First-principles data

3C-GaP, nearest-neighbor Cd(Ga)–V(P) pair, q = +2 by r2SCAN (remark: such values missed their lab check, which had only other elements; one k-point can split like atoms by about 0.3 eV) -> initial-state P 2p core-level binding-energy shift relative to the perfect crystal, averaged over 3 atoms 3.0 Å from the defect center 0.17 eV, initial-state Ga 2p core-level binding-energy shift relative to the perfect crystal, averaged over 3 atoms 3.5 Å from the defect center 1.31 eV, initial-state P 2p core-level binding-energy shift relative to the perfect crystal, averaged over 3 atoms 4.1 Å from the defect center 0.73 eV, initial-state Ga 2p core-level binding-energy shift relative to the perfect crystal, averaged over 3 atoms 4.8 Å from the defect center 0.31 eV, initial-state P 2p core-level binding-energy shift relative to the perfect crystal, averaged over 3 atoms 5.0 Å from the defect center 0.78 eV
cubic InP (space group F-43m, #216), nearest-neighbor C(P)–P(In) pair, q = +1 by r2SCAN (remark: such values missed their lab check, which had only other elements; one k-point can split like atoms by about 0.3 eV) -> initial-state ΔBE(P 2p) vs. defect-free crystal (single atom at r = 0.9 Å from defect center) 3.20 eV, initial-state P 2p core-level binding-energy shift relative to the perfect crystal, averaged over 3 atoms 2.8 Å from the defect center 0.97 eV, initial-state In 3d core-level binding-energy shift relative to the perfect crystal, averaged over 3 atoms 2.9 Å from the defect center 0.48 eV, initial-state In 3d core-level binding-energy shift relative to the perfect crystal, averaged over 6 atoms 4.3 Å from the defect center 0.34 eV, initial-state P 2p core-level binding-energy shift relative to the perfect crystal, averaged over 2 atoms 4.3 Å from the defect center 0.15 eV, initial-state In 3d core-level binding-energy shift relative to the perfect crystal, averaged over 3 atoms 5.1 Å from the defect center 0.48 eV